Calculations on an atomic O overlayer on Ru(10-11) (oxygen coverage 10.6 nm⁻²) with BEEF-vdW on rescaled rev-vdW-DF2 geometries (remark: the same calculation in rev-vdW-DF2 missed its lab check on pure metals) yield a mean E_ads per O from H2O(g) with release of H2(g), negative for exothermic adsorption of 0.01 eV.
Calculations on a layer of O adatoms on Ni/Si-terminated NiSi(010) (b shortest, c longest axis, O at 5.2 atoms/nm²) with RPBE on rescaled rev-vdW-DF2 geometries (remark: the same calculation in rev-vdW-DF2 missed its lab check on pure metals) yield a mean E_ads per O from H2O(g) with release of H2(g), negative for exothermic adsorption of -0.86 eV.